{"formula": "ordered ZnS₀.₇₅Te₀.₂₅", "sg": "No. 121", "xc": "SevenNet-l3i5 (machine-learned potential)", "compression modulus [GPa]": 62}
{"formula": "Y₂ScN₃", "sg": "No. 164", "case": "(112̄0) surface plane, 5.0 Å thick", "xc": "HSE06", "electron affinity [eV]": 2.40}
{"formula": "Ta₂NbMoS₈", "sg": "No. 25", "case": "Te-for-S substitution (Te_S) (next to 2 Mo and 1 Ta), substituted fraction x = 1/16", "xc": "r2SCAN", "mean density of states in a window of roughly ±0.4 eV centred on EF [states/eV per atom]": 0.513}
{"formula": "Ir₃Rh₂", "sg": "No. 139", "case": "neutral Ir vacancy (V_Ir) (next to 4 Ir and 8 Rh), 25 atoms per supercell", "xc": "HSE06", "mean density of states in a window of roughly ±0.4 eV centred on EF [states/eV per atom]": 0.770}
{"formula": "V₂Pd₂C", "sg": "No. 166", "case": "(101̄1) surface plane, 9.8 Å thick", "xc": "HSE06", "mean density of states in a window of roughly ±0.2 eV centred on EF [states/eV per atom]": 0.560}
{"formula": "La₂AuP₂O", "sg": "No. 12", "case": "(110) surface plane, 8.0 Å thick", "xc": "r2SCAN", "ionisation energy [eV]": 3.05}
{"formula": "Sc₂ZrAl₆", "sg": "No. 191", "case": "Ti-for-Zr substitution (Ti_Zr), substituted fraction x = 1/6", "xc": "MACE-MPA-0 (machine-learned potential)", "energy of substitution [eV]": 0.64}
{"formula": "Ag₅F₃Br₂", "sg": "No. 12", "xc": "r2SCAN", "compression modulus [GPa]": 48}
{"formula": "Ga₂SiSe", "sg": "No. 122", "case": "S-for-Se substitution (S_Se), substituted fraction x = 1/16", "xc": "r2SCAN", "a [Å]": 5.670, "lattice parameter c [Å]": 11.47, "average distance from the impurity site to the 4 nearest atoms [Å]": 2.473, "relative change in volume per atom [%]": -0.443}
{"formula": "RuRh₂Pt₆", "sg": "No. 12", "case": "(001) surface plane, 7.8 Å thick", "xc": "PET-OMAD-S (machine-learned potential)", "surface energy γ [J m⁻²]": 2.55}
{"formula": "Mg₄Pt₅Cu", "sg": "No. 123", "xc": "r2SCAN", "mean density of states in a window of roughly ±0.2 eV centred on EF [states/eV per atom]": 0.246}
{"formula": "marcasite-type OsTe₂", "case": "(010) surface plane, 6.4 Å thick", "xc": "HSE06", "ionisation energy [eV]": 5.20}